Relaxed structures from a DFT study of these cases:
- an O vacancy with added 2 H near the interface of SiO2 on GaN(1-100)
- an O vacancy near the interface of SiO2 on GaN(1-100)

They can include metastable forms and reference structures, such as a clean host or a free molecule. Learned potentials proposed many of the starting structures, and made any amorphous part.

A periodic cell (Ga80H6N80O69Si35, charge +2), relaxed in r2SCAN:
270
Lattice="12.7344 0 0 0 10.3688 0 -0.7418 0.9081 25.2844" pbc="T T T"
N 10.906 4.705 0.417
Ga 10.912 2.731 0.596
N 4.585 4.833 0.628
Ga 10.942 7.935 0.642
Ga 1.403 8.043 0.6
N 10.859 9.891 0.64
N 1.469 10.033 0.594
Ga 1.412 2.794 0.686
N 7.726 4.614 0.702
N 1.406 4.747 0.67
Ga 7.748 8.011 0.695
Ga 4.602 2.876 0.802
Ga 4.558 8.054 0.793
N 4.63 10.009 0.827
Ga 7.74 2.697 0.945
N 7.706 9.977 0.905
Ga 12.527 0.238 1.493
Ga 12.493 5.424 1.471
N 12.519 2.188 1.574
Ga 9.35 5.364 1.55
Ga 2.977 5.478 1.593
N 9.355 7.311 1.627
N 12.559 7.377 1.582
Ga 9.354 0.209 1.723
Ga 2.993 0.279 1.691
N 2.99 2.23 1.685
N 9.413 2.155 1.729
Ga 6.178 5.423 1.657
N 2.93 7.42 1.668
N 6.166 7.366 1.684
Ga 6.156 0.262 1.837
N 6.121 2.203 1.835
Ga 12.514 2.824 3.412
N 2.977 4.811 3.438
N 9.351 4.775 3.425
N 12.509 4.788 3.353
Ga 12.536 8.009 3.419
N 12.53 9.973 3.377
Ga 9.374 2.822 3.521
Ga 2.972 2.854 3.501
N 6.156 4.8 3.499
Ga 2.947 8.025 3.497
Ga 6.162 7.999 3.519
Ga 9.355 7.972 3.463
N 9.353 9.929 3.531
N 2.969 9.982 3.503
Ga 6.153 2.851 3.607
N 6.152 9.947 3.616
Ga 1.357 5.432 4.335
Ga 10.949 5.423 4.343
Ga 10.965 0.226 4.379
Ga 1.355 0.252 4.367
N 1.36 2.208 4.383
N 10.965 2.182 4.416
Ga 4.552 5.444 4.4
Ga 7.77 5.424 4.391
N 1.36 7.383 4.415
N 4.544 7.389 4.43
N 7.766 7.368 4.426
N 10.961 7.372 4.393
Ga 4.543 0.248 4.457
Ga 7.772 0.229 4.455
N 4.541 2.203 4.465
N 7.778 2.188 4.456
Ga 1.363 2.842 6.211
Ga 10.936 2.836 6.231
N 1.367 4.798 6.2
N 4.561 4.8 6.249
N 7.755 4.79 6.243
N 10.935 4.792 6.206
Ga 1.371 8.025 6.243
Ga 10.951 8.016 6.228
N 1.367 9.98 6.222
N 10.945 9.969 6.234
Ga 4.555 2.847 6.271
Ga 7.763 2.836 6.271
Ga 4.548 8.023 6.264
Ga 7.754 8.015 6.255
N 4.546 9.973 6.285
N 7.754 9.966 6.29
Ga 2.955 5.44 7.135
Ga 9.352 5.429 7.144
Ga 12.518 5.437 7.136
N 2.95 2.203 7.153
N 6.16 2.202 7.183
N 9.353 2.199 7.194
N 12.517 2.2 7.156
Ga 6.161 5.433 7.16
N -0.202 7.388 7.207
N 2.952 7.392 7.21
N 6.147 7.384 7.185
N 9.361 7.381 7.168
Ga -0.21 10.615 7.151
Ga 2.948 10.617 7.158
Ga 6.147 10.613 7.17
Ga 9.357 10.612 7.16
Ga 2.962 2.85 8.958
Ga 9.326 2.845 9.016
Ga -0.234 2.855 8.961
Ga 6.162 2.851 8.998
N -0.221 4.811 8.998
N 2.961 4.806 8.988
N 6.161 4.805 9.022
N 9.343 4.795 9.001
Ga -0.195 8.035 9.04
Ga 2.957 8.04 9.046
Ga 6.142 8.025 9.011
Ga 9.353 8.031 8.986
N -0.215 9.982 9.004
N 2.953 9.983 9.006
N 6.135 9.974 9.011
N 9.338 9.986 9.013
N 1.361 2.191 9.85
N 4.558 2.192 9.889
N 10.927 2.216 9.941
Ga 7.768 5.421 9.939
Ga 10.917 5.435 9.924
Ga 1.379 5.482 9.89
Ga 4.55 5.451 9.906
N 7.758 7.375 9.896
Ga 1.373 10.597 9.926
Ga 4.542 10.6 9.924
Ga 7.724 10.634 9.897
Ga 10.933 10.626 9.906
N 7.73 2.222 9.982
N 4.542 7.402 10.002
N 10.942 7.388 9.959
N 1.393 7.424 10.075
Ga 1.358 2.916 11.582
Ga 4.564 2.858 11.663
Ga 10.901 2.874 11.743
N 4.561 4.814 11.739
N 1.355 4.87 11.714
Ga 7.76 8.051 11.675
N 7.697 9.999 11.719
N 10.933 9.992 11.748
Ga 7.702 2.85 11.83
N 7.799 4.792 11.816
N 10.89 4.818 11.794
Ga 4.574 8.035 11.837
Ga 10.92 8.045 11.758
N 1.383 9.973 11.78
N 4.506 9.981 11.775
Ga 1.394 8.044 11.96
N 2.91 2.289 12.544
N -0.159 2.197 12.616
Ga 9.305 10.603 12.623
N 9.33 2.171 12.668
Ga -0.24 5.448 12.653
Ga 6.17 5.392 12.661
N 6.23 7.345 12.658
N 9.318 7.442 12.692
Ga -0.214 10.568 12.694
Ga 6.114 10.558 12.721
N 6.06 2.168 12.794
Ga 2.956 5.298 12.795
Ga 9.346 5.458 12.833
Ga 2.941 10.666 12.751
N -0.252 7.38 12.891
N 3.065 7.347 13.123
H 9.356 2.461 13.648
Si 2.927 3.221 14.01
Si -0.072 2.908 14.164
O -0.112 4.488 14.222
O 6.166 4.468 14.249
O 6.03 9.525 14.247
O 9.157 9.792 14.229
H 2.845 10.422 14.248
Si 6.356 7.96 14.303
Si 9.217 8.196 14.298
O -0.207 9.66 14.303
Si 5.776 2.924 14.381
Si 12.149 8.117 14.482
O 9.616 5.087 14.618
Si 3.619 7.554 14.791
O 1.52 2.581 14.855
O 4.2 2.771 14.861
O 7.82 7.609 14.931
O 5.149 7.078 15.011
O 10.632 7.798 14.989
O 11.654 2.051 15.054
O 6.468 2.07 15.535
H 1.651 6.657 15.585
O 0.243 7.377 15.714
O 3.561 8.918 15.658
H 1.448 2.446 15.839
O 2.643 6.457 15.77
Si 9.532 4.647 16.164
O 8.364 3.558 16.274
Si 11.463 2.383 16.633
O 10.877 3.868 16.697
Si 7.319 2.497 16.833
O 0.261 2.413 17.217
O 8.02 1.124 17.272
O 10.656 1.177 17.291
O 9.305 5.747 17.328
Si 3.838 9.168 17.262
Si -0.013 7.547 17.367
Si 2.723 6.395 17.557
O 2.673 10.231 17.633
O 0.265 9.105 17.661
O 1.17 6.556 17.905
O 3.639 7.653 17.868
O 5.227 9.636 17.936
O 11.337 7.126 18
O 6.515 3.115 18.084
O 3.327 5.026 18.077
Si 9.318 0.981 18.191
Si 9.994 6.436 18.624
Si 1.378 9.872 18.552
O 9.295 9.893 18.807
Si 0.486 2.354 18.853
O 0.804 0.829 19.235
O 1.696 3.319 19.166
O 8.889 7.445 19.199
O 9.34 2.165 19.303
O 4.267 2.864 19.278
Si 3.131 3.978 19.341
Si 5.853 2.618 19.48
Si 5.643 9.885 19.529
O 11.881 2.864 19.553
O 1.884 8.822 19.633
O 6.084 1.051 19.699
O 10.454 5.558 19.919
Si 8.598 8.879 19.853
O 6.976 9.047 19.944
Si 10.569 2.344 20.363
O 4.316 9.608 20.443
O 6.441 3.378 20.776
O 3.147 4.707 20.757
Si 2.965 8.764 20.835
O 10.912 0.88 20.906
O 3.435 7.247 20.922
O 8.208 5.288 21.163
O 5.524 5.772 21.204
O 9.415 9.083 21.249
Si 9.806 5.046 21.335
O 10.15 3.46 21.436
Si 3.938 5.871 21.538
Si 6.739 4.756 21.571
O 12.077 8.988 21.761
Si 10.724 9.903 21.797
O 2.076 9.183 22.094
O 10.384 5.732 22.711
Si 0.601 9.306 22.78
O 3.507 5.769 23.097
O 0.333 10.891 23.093
O 6.726 4.662 23.184
O 10.55 10.452 23.294
O 2.641 0.888 23.841
O 8.222 11.039 23.819
O 8.293 6.592 23.926
O 5.438 11.069 23.884
Si 9.898 6.458 24.102
O 5.644 6.806 24.109
O 0.586 8.441 24.136
Si 9.752 1.044 24.285
Si 1.107 1.294 24.258
Si 6.92 5.853 24.26
O 10.092 2.611 24.358
O 0.8 2.858 24.362
Si 4.054 6.611 24.366
O 10.458 7.925 24.354
Si 6.871 1.164 24.547
Si 4.042 1.301 24.502
O 4.086 2.898 24.54
O 3.489 8.093 24.504
H 7.057 8.713 24.472
O 6.964 2.737 24.668
H 0.695 5.991 24.988

A periodic cell (Ga80H6N80O69Si35, charge +4), relaxed in HSE06:
270
Lattice="12.7344 0 0 0 10.3688 0 -0.7418 0.9081 25.2844" pbc="T T T"
N 10.904 4.698 0.433
Ga 10.916 2.723 0.588
N 4.585 4.817 0.642
Ga 10.948 7.931 0.639
Ga 1.404 8.04 0.594
N 10.868 9.884 0.633
N 1.474 10.029 0.607
Ga 1.42 2.789 0.686
N 7.725 4.616 0.724
N 1.41 4.74 0.68
Ga 7.748 8.01 0.7
Ga 4.605 2.863 0.799
Ga 4.558 8.039 0.784
N 4.63 9.994 0.832
Ga 7.741 2.693 0.932
N 7.708 9.973 0.915
Ga 12.532 0.235 1.478
Ga 9.353 5.364 1.544
Ga 12.497 5.424 1.458
N 12.523 2.184 1.579
Ga 6.178 5.42 1.65
Ga 2.984 5.475 1.585
N 9.361 7.31 1.634
N 12.563 7.373 1.594
Ga 9.361 0.207 1.706
Ga 2.999 0.272 1.682
N 2.995 2.222 1.695
N 9.415 2.152 1.727
N 2.929 7.414 1.678
N 6.163 7.361 1.694
Ga 6.157 0.258 1.828
N 6.127 2.197 1.84
Ga 12.531 2.823 3.402
N 9.372 4.775 3.434
N 12.532 4.787 3.364
Ga 12.555 8.01 3.412
N 12.55 9.973 3.385
Ga 9.391 2.821 3.506
Ga 2.992 2.852 3.494
N 2.999 4.81 3.451
N 6.18 4.801 3.512
Ga 2.965 8.027 3.49
Ga 6.179 8.002 3.512
Ga 9.374 7.976 3.453
N 9.375 9.932 3.53
N 2.989 9.982 3.512
Ga 6.173 2.851 3.598
N 6.171 9.949 3.622
Ga 1.38 5.436 4.316
Ga 10.97 5.426 4.323
Ga 7.794 0.233 4.439
Ga 10.985 0.228 4.363
Ga 1.376 0.254 4.353
Ga 4.565 0.251 4.446
N 1.379 2.21 4.391
N 10.981 2.184 4.418
Ga 4.579 5.449 4.383
Ga 7.797 5.429 4.38
N 1.38 7.383 4.43
N 4.561 7.391 4.444
N 7.787 7.372 4.432
N 10.983 7.374 4.402
N 4.561 2.205 4.474
N 7.799 2.193 4.463
Ga 1.395 2.843 6.199
Ga 10.962 2.835 6.216
N 1.409 4.804 6.221
N 10.97 4.794 6.214
Ga 1.406 8.036 6.236
Ga 7.794 8.029 6.24
Ga 10.981 8.027 6.215
N 1.403 9.987 6.233
N 10.98 9.977 6.242
Ga 4.593 2.849 6.262
Ga 7.799 2.846 6.259
N 4.611 4.805 6.262
N 7.804 4.802 6.258
Ga 4.589 8.038 6.254
N 4.58 9.984 6.296
N 7.791 9.978 6.293
Ga 2.983 0.259 7.146
Ga 9.392 0.257 7.149
Ga 9.399 5.445 7.142
Ga -0.193 5.451 7.084
Ga 3.015 5.457 7.082
Ga 6.215 5.455 7.138
Ga -0.175 10.621 7.136
Ga 6.188 0.261 7.154
N -0.187 2.208 7.159
N 2.982 2.216 7.166
N 6.198 2.219 7.191
N 9.385 2.214 7.209
N -0.16 7.392 7.228
N 2.987 7.399 7.237
N 6.185 7.401 7.192
N 9.402 7.394 7.177
Ga -0.211 2.845 8.945
Ga 3.009 2.848 8.953
Ga 6.215 2.878 8.984
Ga 9.373 2.864 9.016
N -0.165 4.808 9.024
N 3.039 4.813 9.027
N 6.236 4.834 9.029
N 9.431 4.816 9.03
Ga -0.172 8.06 9.037
Ga 3.036 8.072 9.049
Ga 6.209 8.063 8.993
Ga 9.409 8.057 8.974
N -0.164 9.994 9.015
N 3.002 10.005 9.023
N 6.186 10.007 9.015
N 9.385 10.01 9.019
Ga 1.434 5.58 9.593
N 1.388 2.222 9.852
N 4.607 2.236 9.889
Ga 4.653 5.5 9.87
Ga 7.852 5.463 9.91
N 7.817 7.411 9.897
Ga 1.42 10.59 9.929
Ga 4.602 10.64 9.913
Ga 10.976 10.636 9.909
Ga 7.774 10.674 9.886
N 10.971 2.233 9.959
N 7.766 2.264 10.004
Ga 10.995 5.463 9.961
N 4.606 7.436 10.02
N 10.998 7.402 9.976
N 1.458 7.392 10.134
Ga 1.349 2.737 11.619
Ga 4.576 2.862 11.659
Ga 7.849 8.133 11.651
N 10.982 9.986 11.747
N 7.749 10.076 11.721
Ga 7.749 2.889 11.839
Ga 10.951 2.882 11.757
N 4.69 4.85 11.76
N 7.908 4.831 11.82
Ga 11.005 8.04 11.777
Ga 4.675 8.149 11.83
N 1.431 9.981 11.792
N 4.588 10.059 11.776
N 11.08 4.838 11.855
Ga 1.445 8.074 12.024
N 2.956 2.204 12.497
Ga 6.317 5.546 12.564
Ga 3.211 5.645 12.593
N 6.322 7.451 12.629
Ga 9.37 10.635 12.619
N -0.174 2.178 12.672
N 9.365 2.207 12.676
N 1.699 4.524 12.741
N 9.381 7.465 12.68
Ga -0.187 10.543 12.711
Ga 6.177 10.632 12.743
Ga 9.46 5.506 12.809
Ga 3.011 10.623 12.79
N 6.039 2.279 12.87
Ga -0.099 5.413 12.908
N -0.164 7.34 12.933
N 3.188 7.459 13.11
H 9.412 2.47 13.659
Si 2.569 3.242 13.795
O 9.202 9.82 14.213
Si -0.103 2.73 14.312
Si 5.572 3.113 14.349
O 6.346 4.588 14.251
Si 6.43 8.046 14.298
Si 9.275 8.234 14.286
O -0.15 9.635 14.29
O 6.141 9.611 14.257
H 2.941 10.401 14.296
O 4 3.634 14.427
O 12.136 4.33 14.422
Si 12.212 8.107 14.549
H 11.133 4.539 14.61
O 9.718 4.98 14.639
O 1.444 2.724 14.809
O 5.276 7.104 14.941
Si 3.688 7.478 14.917
O 7.886 7.621 14.899
H 6.983 4.675 15.031
O 10.663 7.786 14.951
O 11.589 1.819 15.077
O 5.953 2.414 15.718
O 2.921 6.289 15.708
O 0.225 7.338 15.728
O 3.656 8.886 15.69
O 7.813 4.061 16.187
Si 9.352 4.623 16.223
O 10.343 3.43 16.612
Si 11.27 2.115 16.656
Si 7.043 2.776 16.895
O 8.024 1.533 17.036
O 10.516 0.872 17.298
O -0.04 2.45 17.287
Si 3.835 9.082 17.329
O 9.417 5.725 17.354
Si 2.785 6.264 17.39
Si 0.081 7.458 17.373
O 0.32 9.024 17.657
O 2.692 10.172 17.656
O 1.241 6.426 17.823
O 3.613 7.563 17.862
O 3.392 4.928 18.028
O 11.428 7.066 18.046
O 5.218 9.547 18.016
Si 9.13 1.067 18.135
O 6.417 3.221 18.277
Si 1.381 9.84 18.56
Si 10.047 6.491 18.661
O 8.726 10.064 18.777
Si 0.413 2.351 18.857
O 1.672 3.281 19.05
O 8.927 7.559 19.072
O 0.753 0.81 19.162
O 9.36 2.261 19.195
Si 3.071 3.979 19.331
O 4.204 2.855 19.497
Si 5.779 2.581 19.648
Si 5.582 9.841 19.608
O 6.074 1.009 19.684
O 11.908 2.877 19.715
O 1.869 8.813 19.672
Si 8.45 8.891 19.846
O 10.386 5.612 19.974
O 6.838 8.918 20.09
Si 10.518 2.363 20.355
O 4.24 9.682 20.508
O 2.968 4.811 20.695
O 10.772 0.868 20.85
O 6.451 3.259 20.941
Si 2.926 8.782 20.89
O 3.499 7.311 21.043
O 8.126 5.296 21.172
O 5.43 5.627 21.204
O 9.371 9.081 21.17
O 10.03 3.454 21.423
Si 9.721 5.045 21.357
Si 3.859 5.851 21.539
Si 6.69 4.707 21.626
O 12.022 9.01 21.749
Si 10.658 9.903 21.756
O 2.008 9.191 22.127
O 10.317 5.702 22.736
Si 0.532 9.31 22.787
O 3.48 5.719 23.116
O 0.286 10.894 23.125
O 6.724 4.681 23.238
O 10.5 10.444 23.257
O 8.209 11.027 23.837
O 2.627 0.872 23.852
O 5.428 11.048 23.897
O 8.277 6.63 23.98
Si 9.88 6.454 24.118
O 5.618 6.813 24.137
O 0.523 8.443 24.143
Si 9.741 1.036 24.272
Si 1.099 1.288 24.261
Si 6.907 5.882 24.286
O 10.087 2.597 24.365
O 0.805 2.85 24.376
Si 4.03 6.584 24.363
O 10.465 7.906 24.371
Si 6.858 1.15 24.55
Si 4.032 1.284 24.5
O 3.444 8.052 24.525
H 7.036 8.713 24.473
O 4.08 2.875 24.55
O 6.947 2.72 24.672
H 0.702 5.978 24.996

A periodic cell (Ga80H6N80O69Si35, charge +3, net moment 1 μB), relaxed in HSE06:
270
Lattice="12.7344 0 0 0 10.3688 0 -0.7418 0.9081 25.2844" pbc="T T T"
N 10.908 4.709 0.433
Ga 10.921 2.735 0.596
N 4.591 4.83 0.641
Ga 10.951 7.941 0.643
Ga 1.408 8.052 0.596
N 10.87 9.896 0.639
N 1.477 10.041 0.606
Ga 1.424 2.8 0.689
N 7.731 4.628 0.723
N 1.413 4.752 0.68
Ga 7.754 8.021 0.701
Ga 4.61 2.875 0.805
Ga 4.563 8.05 0.784
N 4.634 10.007 0.831
Ga 7.747 2.706 0.942
N 7.712 9.985 0.916
Ga 12.536 0.247 1.487
Ga 12.502 5.435 1.467
N 12.528 2.197 1.582
Ga 9.36 5.375 1.554
Ga 2.988 5.486 1.59
N 9.365 7.322 1.633
N 12.566 7.386 1.591
Ga 9.364 0.219 1.715
Ga 3.002 0.285 1.686
N 2.999 2.235 1.695
N 9.42 2.165 1.733
Ga 6.183 5.433 1.654
N 2.934 7.427 1.673
N 6.169 7.374 1.689
Ga 6.161 0.271 1.832
N 6.131 2.21 1.843
Ga 12.536 2.837 3.411
N 3.003 4.824 3.447
N 9.383 4.789 3.438
N 12.536 4.801 3.363
Ga 12.559 8.023 3.415
N 12.553 9.988 3.384
Ga 9.399 2.835 3.517
Ga 2.995 2.867 3.5
N 6.188 4.814 3.508
Ga 2.969 8.039 3.491
Ga 6.184 8.014 3.513
Ga 9.379 7.987 3.458
N 9.38 9.945 3.532
N 2.993 9.996 3.51
Ga 6.177 2.864 3.605
N 6.175 9.962 3.62
Ga 1.384 5.449 4.327
Ga 10.981 5.439 4.344
Ga 7.798 0.245 4.445
Ga 10.989 0.243 4.372
Ga 1.38 0.268 4.361
Ga 4.568 0.265 4.45
N 1.383 2.225 4.393
N 10.988 2.2 4.426
Ga 7.805 5.44 4.386
Ga 4.584 5.461 4.387
N 1.384 7.399 4.421
N 4.567 7.405 4.433
N 7.791 7.385 4.428
N 10.986 7.388 4.399
N 4.565 2.219 4.473
N 7.803 2.205 4.464
Ga 1.399 2.864 6.208
Ga 10.974 2.856 6.232
N 1.413 4.821 6.211
N 4.616 4.821 6.249
N 10.992 4.813 6.23
Ga 7.799 8.038 6.244
Ga 10.989 8.039 6.218
Ga 1.408 8.05 6.236
N 1.403 10.004 6.229
N 10.984 9.993 6.241
Ga 4.593 2.866 6.268
Ga 7.805 2.857 6.267
N 7.817 4.812 6.255
Ga 4.59 8.048 6.251
N 4.583 9.997 6.29
N 7.795 9.989 6.291
Ga -0.172 0.274 7.145
Ga 2.986 0.275 7.148
Ga -0.161 5.465 7.136
Ga 3.012 5.47 7.096
Ga 6.221 5.462 7.135
Ga 6.189 0.269 7.156
Ga 9.396 0.268 7.154
N -0.178 2.231 7.173
N 2.985 2.229 7.165
N 6.201 2.228 7.188
N 9.391 2.225 7.211
Ga 9.413 5.455 7.152
N -0.161 7.411 7.212
N 2.993 7.418 7.212
N 6.189 7.41 7.18
N 9.405 7.405 7.171
Ga -0.191 2.88 8.968
Ga 3.01 2.87 8.958
Ga 6.215 2.88 8.989
Ga 9.38 2.872 9.026
N 3.056 4.827 8.97
N 6.254 4.834 9.013
N 9.446 4.823 9.036
Ga -0.16 8.075 9.026
Ga 3.024 8.085 9.029
Ga 6.202 8.062 8.991
Ga 9.414 8.059 8.976
N -0.168 10.018 9.008
N 3.003 10.024 9.012
N 6.186 10.009 9.008
N 9.386 10.015 9.016
N -0.112 4.84 9.055
Ga 4.655 5.485 9.847
Ga 1.505 5.57 9.818
N 1.398 2.239 9.879
N 4.609 2.235 9.888
Ga 7.857 5.461 9.914
N 7.817 7.41 9.884
Ga 1.42 10.603 9.933
Ga 4.598 10.642 9.911
Ga 10.978 10.645 9.909
Ga 7.773 10.673 9.885
N 10.977 2.243 9.963
N 7.769 2.263 10.003
Ga 11.025 5.463 9.967
N 4.602 7.431 9.995
N 11.001 7.406 9.964
N 1.438 7.487 10.067
Ga 7.836 8.12 11.642
Ga 1.351 2.753 11.659
Ga 4.56 2.858 11.665
N 4.66 4.828 11.731
N 10.972 9.978 11.742
N 7.742 10.064 11.715
Ga 7.735 2.883 11.842
Ga 10.948 2.876 11.767
N 7.882 4.827 11.823
Ga 11.001 8.03 11.768
Ga 4.643 8.121 11.818
N 1.423 9.988 11.792
N 4.578 10.04 11.763
N 11.074 4.831 11.87
Ga 1.444 8.073 11.986
Ga 3.014 5.632 12.29
N 2.958 2.191 12.521
Ga 6.258 5.527 12.554
N 6.306 7.435 12.607
Ga 9.361 10.624 12.613
N -0.191 2.153 12.683
N 9.354 2.197 12.675
N 9.371 7.455 12.668
Ga -0.193 10.531 12.706
Ga 6.162 10.611 12.731
Ga 9.443 5.496 12.806
Ga 3.006 10.615 12.786
N 6.037 2.255 12.866
N 1.665 4.436 12.894
Ga -0.092 5.389 12.926
N -0.172 7.327 12.92
N 3.161 7.419 13.061
H 9.401 2.456 13.659
Si 2.57 3.203 13.859
O 6.321 4.555 14.242
O 6.127 9.588 14.248
O 9.189 9.807 14.209
Si -0.096 2.691 14.324
Si 6.41 8.02 14.274
Si 9.26 8.22 14.273
O -0.171 9.622 14.287
H 2.955 10.366 14.289
Si 5.571 3.065 14.357
O 4.004 3.526 14.51
O 12.136 4.295 14.45
Si 12.199 8.091 14.528
H 11.149 4.489 14.634
O 9.688 4.977 14.641
O 1.439 2.61 14.844
O 5.26 7.066 14.906
Si 3.662 7.413 14.85
O 7.869 7.605 14.883
O 10.649 7.773 14.941
H 6.94 4.686 15.017
O 11.571 1.805 15.095
O 6 2.362 15.713
O 2.911 6.244 15.694
O 0.208 7.316 15.712
O 3.637 8.817 15.659
O 7.802 4.062 16.209
Si 9.336 4.626 16.218
O 10.325 3.433 16.623
Si 11.264 2.127 16.664
Si 7.054 2.764 16.898
O 8.044 1.53 17.062
O 10.537 0.883 17.339
O -0.051 2.485 17.298
Si 3.834 9.036 17.287
O 9.411 5.729 17.355
Si 2.782 6.238 17.363
Si 0.079 7.438 17.352
O 0.321 9.004 17.638
O 2.7 10.137 17.625
O 1.238 6.407 17.806
O 3.61 7.531 17.855
O 3.384 4.907 18.024
O 11.432 7.054 18.049
O 5.213 9.515 17.989
Si 9.145 1.072 18.161
O 6.409 3.208 18.274
Si 1.387 9.821 18.528
Si 10.049 6.485 18.658
O 8.745 10.068 18.804
Si 0.414 2.342 18.856
O 0.761 0.796 19.124
O 1.673 3.266 19.075
O 8.937 7.558 19.084
O 9.361 2.269 19.224
Si 3.07 3.973 19.335
O 4.203 2.849 19.512
Si 5.777 2.569 19.643
Si 5.576 9.825 19.577
O 6.066 0.995 19.664
O 11.922 2.855 19.743
O 1.864 8.805 19.658
Si 8.452 8.887 19.856
O 10.386 5.604 19.973
O 6.835 8.911 20.074
Si 10.525 2.36 20.375
O 4.236 9.675 20.483
O 2.969 4.814 20.695
O 10.763 0.862 20.867
O 6.452 3.246 20.94
Si 2.923 8.781 20.873
O 3.5 7.313 21.044
O 8.129 5.282 21.173
O 5.432 5.619 21.2
O 9.362 9.073 21.191
O 10.047 3.457 21.443
Si 9.726 5.044 21.361
Si 3.862 5.852 21.537
Si 6.69 4.696 21.625
O 12.019 9.011 21.759
Si 10.651 9.897 21.772
O 2.008 9.199 22.111
O 10.321 5.713 22.735
Si 0.538 9.32 22.785
O 3.486 5.726 23.116
O 0.293 10.905 23.121
O 6.721 4.683 23.237
O 10.504 10.446 23.272
O 8.213 11.044 23.836
O 2.632 0.886 23.85
O 5.433 11.066 23.897
O 8.28 6.631 23.971
Si 9.883 6.461 24.12
O 5.624 6.819 24.13
O 0.534 8.456 24.142
Si 9.745 1.046 24.281
Si 1.103 1.298 24.262
Si 6.911 5.885 24.285
O 10.093 2.607 24.37
O 0.807 2.861 24.376
Si 4.036 6.593 24.363
O 10.463 7.916 24.369
Si 4.035 1.298 24.503
O 3.455 8.065 24.52
H 7.044 8.725 24.473
Si 6.863 1.165 24.554
O 4.082 2.889 24.552
O 6.955 2.734 24.679
H 0.704 5.991 24.997
